Calculated properties

With HSE06@PBE, we obtain for PbCdS2 (P3m1, No. 156) (on the lattice of PbCdSe2) (remark: doubtful: a control may not isolate what it is meant to, or may not be quite as described) a calculated E_gap of 2.05 eV.
Calculations on Ba2Hg4Si3GeO14 (Pm, No. 6) with HSE06 yield a calculated E_gap of 2.39 eV.